DFT results

## the reaction CH3CH2OH* → CH2CH2OH* + H* on Ir(111) precovered with 3.1 acac per nm², 1.61 nm² cell, acac: acetylacetonate
rev-vdW-DF2 results
remark: this method missed its lab check on clean surfaces' barriers; the layer has a lower arrangement that the search missed; the layer rearranges into a higher form than its reference, and a lower one may exist; the search may have missed a lower arrangement of the layer
forward activation barrier from the adsorbed reactant: 1.12 eV
transition-state energy relative to the gas-phase reactant: 0.64 eV